Compound	Case	Theory	Remark	Result
amorphous phase of InGaZnO$_{4}$ (3 K/ps quench)	O atom (bonded to 2 In and 2 Zn; 3.89 Å from the defect) at interstitial H (charge +1; as a hydroxyl; nearest metals Ga at 2.3 Å, In at 2.5 Å, In at 2.8 Å, In at 3.1 Å and Zn at 3.2 Å)	r2SCAN meta-GGA	such values missed their lab check; a learned potential made the glass; the sign means little, as η is near 1	quadrupole coupling C_Q of ¹⁷O -1.86 MHz; field-gradient asymmetry η 0.97
amorphous In-Ga-Zn oxide (In:Ga:Zn = 3:1:2)	O atom (bonded to 1 In, 2 Ga and 1 Zn at 1.89 to 2.14 Å), defect-free, quenched sample 6	r2SCAN meta-GGA	such values missed their lab check; a learned potential made the glass	quadrupole coupling C_Q of ¹⁷O -2.09 MHz; field-gradient asymmetry η 0.19
amorphous In-Zn oxide (In:Zn = 1:3)	O atom (bonded to 1 In and 3 Zn; 3.69 Å from the defect) at interstitial H (charge +1; as a hydroxyl; nearest metals Zn at 2.5 Å, Zn at 2.5 Å, Zn at 2.6 Å, Zn at 2.6 Å and Zn at 2.6 Å)	HSE06 on r²SCAN geometries	such values missed their lab check; a learned potential made the glass; includes a lasting rearrangement of the glass	quadrupole coupling C_Q of ¹⁷O 2.48 MHz
a-InGaZnO (In:Ga:Zn = 2:3:1)	O atom (bonded to 2 In and 1 Ga; 3.72 Å from the defect) at an O vacancy (charge 0; the missing O was bonded to 1 In, 1 Ga and 1 Zn; nearest metals Ga at 1.4 Å, Zn at 2.0 Å, In at 2.0 Å, In at 3.3 Å and Zn at 3.4 Å)	HSE06 on r²SCAN geometries	such values missed their lab check; a learned potential made the glass	quadrupole coupling C_Q of ¹⁷O 4.93 MHz
amorphous In-Ga-Zn oxide (In:Ga:Zn = 10:1:1)	O atom (bonded to 3 In and 1 Zn at 1.97 to 2.20 Å), defect-free, quenched sample 2	HSE06 on r²SCAN geometries	such values missed their lab check; a learned potential made the glass	quadrupole coupling C_Q of ¹⁷O 1.44 MHz
a-InGaZnO (In:Ga:Zn = 1:3:2)	O atom (bonded to 2 Ga and 2 Zn; 3.48 Å from the defect) at interstitial H (charge +1; as a hydroxyl; nearest metals Ga at 2.4 Å, Zn at 2.6 Å, In at 2.6 Å, Ga at 2.7 Å and Zn at 2.9 Å)	LAK on r²SCAN geometries	such values missed their lab check; a learned potential made the glass; the sign means little, as η is near 1	quadrupole coupling C_Q of ¹⁷O 1.90 MHz
a-InGaZnO (In:Ga:Zn = 1:1:2)	O atom (bonded to 1 Ga and 2 Zn at 1.84 to 1.93 Å) (the lower in coupling of 2 such), pristine structure from quench run 5	r²SCAN with semicore states	such values missed their lab check; a learned potential made the glass	quadrupole coupling C_Q of ¹⁷O 4.25 MHz
a-InGaZnO (In:Ga:Zn = 1:3:6)	O atom (neighbours Ga at 1.85 Å (which has 4 O), Zn at 2.00 Å (4 O), Zn at 2.03 Å (3 O), In at 2.32 Å (5 O); 2.37 Å from the defect) at an O vacancy holding one H (charge -1; as H on metal; the missing O was bonded to 2 Ga and 2 Zn; nearest metals Ga at 1.8 Å, Ga at 2.2 Å, Zn at 2.4 Å, Zn at 2.6 Å and Zn at 2.9 Å)	LAK on r²SCAN geometries	such values missed their lab check; a learned potential made the glass; metals trap two of the electrons, and in HSE06 such forms are almost never as stable as charge +1	quadrupole coupling C_Q of ¹⁷O -3.40 MHz; field-gradient asymmetry η 0.41
a-InGaZnO (In:Ga:Zn = 4:2:3)	O atom (bonded to 2 In, 1 Ga and 1 Zn; 3.32 Å from the defect) at interstitial H (charge -1; as a hydroxyl; nearest metals In at 2.3 Å, Zn at 2.5 Å, In at 2.6 Å, Zn at 2.8 Å and In at 2.9 Å)	LAK on r²SCAN geometries	such values missed their lab check; a learned potential made the glass; metals trap two of the electrons, and in HSE06 such forms are almost never as stable as charge +1; includes a lasting rearrangement of the glass	quadrupole coupling C_Q of ¹⁷O -1.96 MHz
a-InGaZnO (In:Ga:Zn = 5:1:6)	O atom (bonded to 1 In and 3 Zn; 3.88 Å from the defect) at an O vacancy (charge +2; the missing O was bonded to 2 In and 2 Zn; nearest metals In at 2.2 Å, Zn at 2.2 Å, Zn at 2.2 Å, In at 2.3 Å and Zn at 3.6 Å)	LAK on r²SCAN geometries	such values missed their lab check; a learned potential made the glass; includes a lasting rearrangement of the glass	quadrupole coupling C_Q of ¹⁷O 1.41 MHz